crystal  functional  remark  result
TiC on nitride planes Al·Al·Al·Al·Al·Al·Al·Al·Al·Al·Al·Al·Al·Ga on GaN at −2.4% strain, In in channel plane 2  DFT-PBEsol  planes in order from the GaN  sheet carrier density 17.6 10¹²/cm²; ⟨Φ_B⟩ 2.40 eV; smallest buckling of any nitride plane 0.60 Å; depth of the two-dimensional electron gas 3.63 Å; subband spacing 1.06 eV
NbN on nitride planes Al·Al·Al·Al·Ga·Al·Al·Al·Al·Al·Ga·Al on GaN at −1.3% strain, In in channel plane 2  Ours   (PBE)  planes in order from the GaN  sheet carrier density 21.7 10¹²/cm²; ⟨Φ_B⟩ 1.57 eV; smallest buckling of any nitride plane 0.59 Å; depth of the two-dimensional electron gas 3.79 Å; subband spacing 0.949 eV
TiN/(AlN)_9/GaN at ε = +0% with In in layer 4 of the channel  Ours   (LDA)  planes in order from the GaN  sheet carrier density 19.3 10¹²/cm²; ⟨Φ_B⟩ 2.00 eV; smallest buckling of any nitride plane 0.55 Å; depth of the two-dimensional electron gas 7.50 Å; subband spacing 1.01 eV
Hf/AlN/GaN heterostructure with a 14-monolayer barrier and In in plane 2 of the channel under −2.1% strain  DFT-PBEsol  planes in order from the GaN  sheet carrier density 37.9 10¹²/cm²; ⟨Φ_B⟩ 1.64 eV; smallest buckling of any nitride plane 0.59 Å; depth of the two-dimensional electron gas 3.53 Å; subband spacing 1.08 eV
TaC on twelve Al–N bilayers on +0%-strained GaN with In in plane 2 of the channel  Ours   (PBE)  planes in order from the GaN  sheet carrier density 20.0 10¹²/cm²; ⟨Φ_B⟩ 2.00 eV; smallest buckling of any nitride plane 0.58 Å; depth of the two-dimensional electron gas 3.83 Å; subband spacing 0.822 eV
Zr on nitride planes Al·Al·Al·Al·Al·Ga·Ga·Ga·Ga·Ga on GaN at +0.5% strain, In in channel plane 3  Ours   (LDA)  planes in order from the GaN  sheet carrier density 17.2 10¹²/cm²; ⟨Φ_B⟩ 1.29 eV; smallest buckling of any nitride plane 0.54 Å; depth of the two-dimensional electron gas 5.48 Å; subband spacing 0.905 eV
AlN/GaN heterostructure at +0% strain (HfN gate, 13 ML barrier, In in layer 4 of the channel)  DFT-PBEsol  planes in order from the GaN  sheet carrier density 48.1 10¹²/cm²; smallest buckling of any nitride plane 0.55 Å; depth of the two-dimensional electron gas 7.23 Å; subband spacing 0.960 eV
Sc on nitride planes Al·Al·Al·Al·Al·Al·Al·Al·Al·Al·Al·Al·Al·Al on GaN at −2.4% strain, In in channel plane 4  Ours   (LDA)  planes in order from the GaN  sheet carrier density 41.2 10¹²/cm²; ⟨Φ_B⟩ 1.59 eV; smallest buckling of any nitride plane 0.57 Å; depth of the two-dimensional electron gas 7.61 Å; subband spacing 1.12 eV
NbC on GaN with an interlayer of 11 aluminum nitride planes followed by two gallium nitride planes (strain +0.5%, indium in plane no. 5 of the channel)  Ours   (PBE)  planes in order from the GaN  sheet carrier density 18.3 10¹²/cm²; smallest buckling of any nitride plane 0.57 Å; depth of the two-dimensional electron gas 9.92 Å; subband spacing 0.863 eV
MoN on nitride planes Al·Al·Al·Al·Al·Ga on GaN at −1.2% strain, In in channel plane 2  Ours   (PBE)  planes in order from the GaN  sheet carrier density 19.5 10¹²/cm²; ⟨Φ_B⟩ 1.64 eV; smallest buckling of any nitride plane 0.59 Å; depth of the two-dimensional electron gas 3.79 Å; subband spacing 0.931 eV
−2.4%-strained AlN/GaN heterojunction with six AlN planes, a top contact of Ti and In-containing channel plane 3  Ours   (PBE)  planes in order from the GaN  sheet carrier density 18.1 10¹²/cm²; smallest buckling of any nitride plane 0.61 Å; depth of the two-dimensional electron gas 5.92 Å; subband spacing 1.16 eV